## Cr2TeO6 (P4_2/mnm)
r²SCAN+U results
chromium phonon band centre: 323 1/cm
tellurium phonon band centre: 261 1/cm
oxygen phonon band centre: 498 1/cm

## Ba2La2O5 (Pnma)
DFT-r2SCAN results
frequency of the highest polar LO mode: 549 1/cm

## Ba4ZrN4 (P-1)
r²SCAN + SOC results
remark: The undoped crystal's own electrons and holes change the coefficient by 10 μV/K or more up to 10¹⁸ per cm³ at 900 K, and the second set's often at heavier doping and lower temperature too. Those values hang on the gap, and on giving electrons and holes the same relaxation time. r2SCAN usually makes a gap too narrow. HSE06 gives these bands a gap of 1.84 eV
intrinsic S at 600 K: -454 μV K⁻¹
intrinsic S at 900 K: -420 μV K⁻¹

## Cu2CdSiSe2S2 (Fmm2)
DFT-r2SCAN results
remark: signs depend on the cell's orientation
electronic term of the EO tensor element r42: -1.95 pm/V
electronic term of the EO tensor element r23: -1.91 pm/V
electronic term of the EO tensor element r51: 0.07 pm/V
electronic term of the EO tensor element r33: -1.32 pm/V
electronic term of the EO tensor element r13: 0.07 pm/V

## SrAl4S7 (Pmn2_1), 600 K
DFT-r2SCAN results
frequency at 50% cumulative lattice thermal conductivity: 89 1/cm
frequency at 90% cumulative lattice thermal conductivity: 433 1/cm

## In6Se3S2 (R-3m), 300 K
r²SCAN+rVV10 results
remark: metallic, and in good metals electrons carry most of the heat; the lattice part leaves out scattering by electrons, so may be too high
phonon thermal conductivity (κph): 0.67 W/mK
isotopically pure κph: 0.67 W/mK
lattice thermal conductivity at a grain size of 100 nm: 0.63 W/mK
thermal diffusivity of the lattice: 0.42 mm²/s
volumetric heat capacity at constant volume: 1.60 MJ/(m³ K)
heat-capacity-weighted anharmonic linewidth (% of frequency): 7.1

## MnZrS3 (P2_1/m)
DFT-HSE06 results
electronic dielectric constant: 9.10
refractive index n: 3.02
n_max − n_min: 0.259
normal-incidence reflectance below the band gap: 0.252
optical polarizability: 16.4 Å³ per formula unit

## MgCdTe2 (P-4m2), 300 K
r²SCAN+rVV10 results
median mean free path of heat carriers: 110 nm
thermal-conductivity-weighted median phonon group velocity: 1.7 km s⁻¹
median lifetime of heat-carrying phonons: 62 ps

## triclinic hilgardite (Ca2B5O9Cl·H2O) (P1), n-type carriers
HSE06 + SOC results
thermoelectric power at 900 K and a carrier density of 1e+18 cm⁻³: -565 μV K⁻¹
thermoelectric power at 900 K and a carrier density of 1e+19 cm⁻³: -368 μV K⁻¹
thermoelectric power at 900 K and a carrier density of 1e+20 cm⁻³: -181 μV K⁻¹

## GdRuO4 (C2/c), 600 K
DFT-r2SCAN results
a-axis lattice thermal conductivity of a single 100 nm grain: 3.3 W/mK
b-axis lattice thermal conductivity of a single 100 nm grain: 2.5 W/mK
intragranular κ_lat along the c axis (grain size 100 nm): 3.5 W/mK

## caesium zinc phosphate (Pna2_1)
DFT-r2SCAN results
remark: has imaginary modes; without LO-TO splitting
highest-frequency Γ mode without LO–TO splitting: 1138 1/cm

## SrYCuSe3 (Cmcm)
HSE06 + SOC results
a-axis electrical conductivity per relaxation time σ/τ of the undoped material at 900 K: 8.3e-05 ×10¹⁸ per Ω m s
undoped electrical conductivity over relaxation time along the b axis at 900 K: 3.6e-05 ×10¹⁸ per Ω m s
c-axis electrical conductivity per relaxation time σ/τ of the undoped material at 900 K: 4.4e-05 ×10¹⁸ per Ω m s